## BaSrTi2O6 (R3m), neutral Ba interstitial, 30-atom cell, from the pure elements
GGA-PBE results
remark: doubtful
ΔEf: 6.53 eV

## trigonal Mo₃TaS₆Se₂ (P3m1), neutral Mo vacancy (V(Mo)) (site 3 of 3), 36-atom supercell, referenced to the pure elements
PET-OMat-S (machine-learned potential) results
remark: doubtful: it includes the strain energy of another functional's geometry
ΔEf: 6.00 eV

## rhombohedral In₂GaAlS₆ (R3), neutral interstitial H atom (Hᵢ), 30-atom supercell, referenced to the pure elements
DFT-LDA results
remark: doubtful: it includes the strain energy of another functional's geometry
ΔEf: 0.73 eV

## cubic CoAl₂O₄ (Fd3̄m), neutral Al-on-Co antisite defect (Al(Co)), 28-atom supercell, referenced to the pure elements
r²SCAN results
remark: doubtful: it includes the strain energy of another functional's geometry
ΔEf: -2.46 eV